Simulation summary

O₂Si (space group I4₁/amd), at 4 gigapascals by BKS (force field) => enthalpy relative to the P41212 phase -252.4 meV per atom